HISS run on α-quartz SiO2 (P3221), Ag interstitial (Ag_i), M_tot = 1 μ_B at q = 0, M_tot = 0 μ_B at q = -1, metastable state at q = -1 (remark: one charge is never the lowest (negative U); such values missed their lab check) finished: Franck–Condon relaxation energy in charge state 0 after a vertical transition from charge state -1 = 1.45 eV, Huang–Rhys factor for lattice relaxation after the charge-state change -1 → 0, evaluated in charge state 0 = 38, effective harmonic phonon energy of the q = 0 potential energy curve in the 0/-1 configuration coordinate diagram = 32 meV, Franck–Condon relaxation energy in charge state -1 after a vertical transition from charge state 0 = 1.52 eV, Huang–Rhys factor for lattice relaxation after the charge-state change 0 → -1, evaluated in charge state -1 = 35, effective harmonic phonon energy of the q = -1 potential energy curve in the 0/-1 configuration coordinate diagram = 36 meV
r2SCAN+rVV10 run on a free-standing (01-12) film of 8 cation layers cut from α (corundum, R-3c) Ga2O3, indexed on a 5.0 × 5.0 × 13.4 Å cell, with 3 H2O taken up on each face per 27 Å² cell (remark: not checked against measurements; some molecules are loosely bound and turn easily; sensitive to the arrangement of H) finished: absolute electrostatic potential energy difference between the vacuum regions on either side of the slab = 0.01 eV, ionisation potential shift relative to the clean slab (measured from the bulk valence band maximum, averaged over the two faces) = 1.01 eV
scalar-relativistic MP2 run on pair of neutral O and Mo atoms in vacuum, energies in the center-of-mass system, classical scattering by the repulsive branch of the lowest state identified (remark: not checked against measurements) finished: momentum-transport cross section for collisions at 100 eV = 2.49 Å², momentum-transport cross section for collisions at 300 eV = 1.56 Å², momentum-transport cross section for collisions at 1000 eV = 0.796 Å²
transition-state theory on r2SCAN-D4//PBE0-D3(BJ) run on gas-phase reaction WEt6 + NH3 → WEt5(NH2) + C2H6 (remark: not checked against measurements; the barrier from the reactants' complex may be much higher) finished: log10 of the reaction frequency per molecule (s⁻¹) in 100 Pa of co-reactant at 200 °C = -4.6, log10 of the reaction frequency per molecule (s⁻¹) in 100 Pa of co-reactant at 300 °C = -3.4, log10 of the reaction frequency per molecule (s⁻¹) in 100 Pa of co-reactant at 400 °C = -2.5
r2SCAN with HSE06 band edges run on zinc-blende CdS (F-43m), Sb on Cd's site finished: E_ZPL (electron capture, initial charge +2) = 1.65 eV, lattice relaxation energy for electron capture by the +2 charge state = 0.54 eV, mean phonon energy E_ph for capture of an electron by the +2 charge state = 34 meV, lower bound on the HR factor for electron capture at charge +2 = 15.7, classical barrier for nonradiative electron capture in the +2 charge state = 0.57 eV, photoluminescence linewidth at 300 K for recombination of a conduction-band electron with the defect in charge state +2 = 0.42 eV
ωB97M-V//ωB97X-D3(BJ) run on gas-phase dissociation TiCl4(PH3)⁺ (in loosely held pieces) → TiCl3(PH3)⁺ + Cl (remark: not checked against measurements; DFT may falsely share the charge between the ion's pieces) finished: fragmentation energy at 0 K = 1.45 eV
PBE0-D3(BJ)/SMD//B3LYP-D4 run on wet-chemical oxidation of the silicon–germanium bond in SiF3–GeH3 (SiGe cluster model) by aqueous peracetic acid, stepwise oxidation mechanism, 3 additional explicit waters, etchant concentration 1 mol/L (remark: this method missed its lab check) finished: Gibbs energy change ΔG for forming the prereaction complex from the separated reactants at 25 °C = 31.4 kJ/mol, first transition-state free energy with respect to infinitely separated reactants (silicon–oxygen bond formation and hydrogen transfer, 25 °C) = 35.6 kJ/mol, Gibbs free energy of the intermediate (adduct) relative to the separated reactants at 25 °C = 24.8 kJ/mol, ΔG(TS2) vs. separated reactants (Ge–O forming, Si–Ge and O–O breaking, H transfer, 25 °C) = 35.0 kJ/mol, Gibbs free energy of the product complex relative to the separated reactants at 25 °C = -435.5 kJ/mol
LAK on r2SCAN geometries run on low-density a-InGaZnO4 model with ρ = 4.75 g·cm⁻³, O atom (bonded to 1 Ga and 2 Zn; 3.13 Å from the defect) at interstitial H (charge -1; as H on metal; nearest metals Zn at 1.6 Å, Zn at 1.7 Å, Ga at 3.7 Å, In at 3.8 Å and Zn at 3.9 Å) (remark: such values missed their lab check; a learned potential made the glass; usually not the lowest form at this charge; includes a lasting rearrangement of the glass) finished: ¹⁷O quadrupole coupling C_Q (eQV_zz/h) = 4.64 MHz
DFT-HSE06 run on 3C-SiC (F-43m), Sn at the C position (Sn_C), neutral charge state finished: Sn self-force constant (same in all directions) = 27.4 eV/Å²
ωB97X-D3(BJ) run on gas-phase oxygen atom transfer (OAT) reaction of MoO2F2 with CO forming MoOF2 and CO2 finished: first reactant's reacting Mo–O bond length = 1.66 Å, Mayer bond order of the reacting Mo-O bond in the first reactant = 1.96, Mo Hirshfeld charge (first reactant) = 1.10 e
scalar-relativistic Hartree-Fock run on pair of neutral C and Ti atoms in vacuum, state: lowest found, energy reference: free atoms (remark: not checked against measurements) finished: V(r = 0.1 Å) = 9702.5 eV, V(r = 0.125 Å) = 6813.3 eV, V(r = 0.15 Å) = 5025.2 eV, V(r = 0.2 Å) = 2961.0 eV, V(r = 0.25 Å) = 1856.9 eV, V(r = 0.3 Å) = 1225.5 eV
LAK on r2SCAN geometries run on 3C-SiC (F-43m) with P on 0.926% of the Si sites (4.5×10²⁰ cm⁻³), periodic array of neutral dopants, at the undoped r2SCAN lattice, no spin-orbit coupling (remark: not checked against measurements) finished: Fermi velocity relative to that of the undoped band, corrected for supercell zone folding = 1, Fermi-surface spectral weight of the unfolded band = 97 %, site-projected band weight on P (Fermi surface) = 2.1 %, wavefunction weight of the undoped band on the replaced atom at k_F = 0.7 %
ωB97M-V//ωB97X-D3(BJ) run on electron-impact ion-pair formation from gas-phase TaOF2 giving TaOF⁺ and F⁻ (remark: not checked against measurements) finished: E_th (thermochemical, 0 K) = 11.54 eV
a collision-limit estimate on CCSD(T)//PBE0-D3(BJ) with Lindemann falloff run on gas-phase reaction AlCpCl2 → AlCpCl + Cl (remark: not checked against measurements) finished: log10 of the upper limit to the rate constant in s⁻¹ at 300 °C in 100 Pa of N2 = -26.0
PBEsol ΔSCF on r2SCAN geometries run on wurtzite GaN (P63mc), B on Ga's site next to interstitial Ga, charge +1, atom: N with 1 B at 1.27 Å and 3 Ga at 2.05 to 2.08 Å, 1.3 Å from the defect (remark: such values missed their lab check) finished: ΔBE(N 1s) vs. defect-free bulk = 1.37 eV
HSE06 on r2SCAN geometries run on amorphous In-Ga-Zn oxide (In:Ga:Zn = 4:1:1), O atom (bonded to 2 In and 1 Ga; 3.23 Å from the defect) at interstitial H (charge -1; as H on metal; nearest metals In at 1.9 Å, In at 2.2 Å, In at 2.5 Å, In at 2.6 Å and Zn at 3.2 Å) (remark: such values missed their lab check; a learned potential made the glass; usually not the lowest form at this charge; includes a lasting rearrangement of the glass) finished: ¹⁷O quadrupole coupling C_Q (eQV_zz/h) = 5.26 MHz
HSE06 on r2SCAN geometries run on amorphous In-Ga-Zn oxide (In:Ga:Zn = 2:1:1), O atom (bonded to 2 In and 2 Zn; 3.43 Å from the defect) at an O vacancy (charge 0; the missing O was bonded to 2 Ga and 1 Zn; nearest metals Zn at 1.5 Å, Ga at 1.6 Å, Ga at 2.3 Å, Ga at 2.5 Å and Ga at 3.4 Å) (remark: such values missed their lab check; a learned potential made the glass) finished: ¹⁷O quadrupole coupling C_Q (eQV_zz/h) = 1.36 MHz
HSE06 on r2SCAN geometries run on ZnO (P63mc) with Al on 2.78% of the Zn sites (1.2×10²¹ cm⁻³), periodic array of neutral dopants, at the undoped r2SCAN lattice, no spin-orbit coupling (remark: this method missed its lab check) finished: Fermi energy referenced to the VBM = 3.587 eV, shift of the absorption edge to higher energy = 1.218 eV, electron optical effective mass = 0.439 m₀, unscreened Drude plasma energy = 1.92 eV
ωB97X-D3(BJ) run on gaseous RuCl2(OH)⁻, quintet, anion of: dichloro(hydroxo)ruthenium finished: highest Cl Hirshfeld spin population = 0.22, sum of Hirshfeld spin populations on O and H of the hydroxo ligand = 0.26
one-shot HSE06 on r2SCAN+rVV10 orbitals and geometries run on a free-standing (001) film of 6 cation layers cut from polar orthorhombic (Pca21) ZrO2, polar axis c, with 1 × (F⁻ added on the positive face and H⁺ added on the negative face) per 27 Å² cell (remark: not checked against measurements; sensitive to the arrangement of H; the k-mesh can miss a band edge) finished: ionisation energy of the positively polarised face = 7.00 eV, IP on the negative side of the polarization = 7.22 eV, E_ea (positively polarised face) = 2.23 eV, electron affinity χ of the negatively poled surface = 2.46 eV, calculated bandgap (counting any surface states) = 4.76 eV
r2SCAN with HSE06 band edges run on B-Ta2O5 (C2/c), Ir on Ta's site (remark: spin-orbit coupling matters here, and is left out; less sure for a partly filled d or f shell; the host's gap is unsure) finished: E(-/0) - E_VBM = 2.32 eV, E_CBM - E(-/0) = 2.42 eV, E(2-/-) - E_VBM = 2.77 eV, E_CBM - E(2-/-) = 1.98 eV
transition-state theory on rev-vdW-DF2//r2SCAN+rVV10 run on bare Ru(0001), reaction Ru(tmm)(CO)3 → C7H5O3Ru* + H* (by C-H scission; Ru(tmm)(CO)3 = tricarbonyl(trimethylenemethane)ruthenium) at a full inhibitor layer of methanethiol (bound by MeSH → CH3S* + ½ H2; 6.3 per nm²), 1.57 nm² cell, gas at 10 Pa (remark: not checked against measurements; an unconfirmed saddle; assumes that the H is carried off; the inhibitors move aside, over an unknown barrier; with estimated vibrations) finished: log10 of the net turnover frequency in s⁻¹ at 150 °C, neglecting competing reactions = -23.9, log10 of the net turnover frequency in s⁻¹ at 250 °C, neglecting competing reactions = -19.6, log10 of the net turnover frequency in s⁻¹ at 350 °C, neglecting competing reactions = -16.6
DFT-r2SCAN run on In-Ga-Zn oxide (amorphous, 1:4:1 metal atomic ratio), Ga atom (bonded to 5 O; 3.86 Å from the defect) at interstitial H (charge -1; as a hydroxyl; nearest metals Ga at 2.4 Å, Ga at 2.4 Å, Ga at 2.5 Å, In at 2.7 Å and In at 2.9 Å) (remark: not checked against measurements; a learned potential made the glass; metals trap two of the electrons, and in HSE06 such forms are almost never as stable as charge +1; includes a lasting rearrangement of the glass; without the cell's charged background, about 0.2 eV higher per unit of positive charge; with the core hole its sign may differ) finished: initial-state chemical shift of the Ga 1s binding energy from its mean in the defect-free film = 0.27 eV, initial-state Ga 1s core-level binding energy shift relative to the same atom in the defect-free structure = -0.15 eV
harmonic transition-state theory on optB88-vdW//rev-vdW-DF2 run on reaction Mo((CH3)3CN)2(N(CH3)2)2(NH)* → Mo((CH3)3CN)2(N(CH3)2)(NH)* + N(CH3)2* on Mo/N-terminated β-Mo2N(001) (remark: the same calculation in rev-vdW-DF2 missed its lab check on barriers; the program warned about an electronic state) finished: log10 of the backward rate constant in site⁻¹ s⁻¹ at 300 °C and unit coverages = -5.5